Simulation summary

A surface Cu atom (bonded to O, and to Br of the adsorbate; 0.6 Å below the adsorbate-free surface's top heavy atom) beside reacted HBr (split into Br (on Cu) and H (on O)) on clean Cu2O(111) (adsorption density 0.81 nm⁻²) was studied in r2SCAN+rVV10 (remark: another termination may be more stable; the surface is metastable, as it has a lower form; includes a rearrangement of the slab; other products may be lower), where its copper–oxygen bond length equals 1.86 Å and its interatomic distance of the Cu-Br bond (substrate to adsorbate) equals 2.23 Å.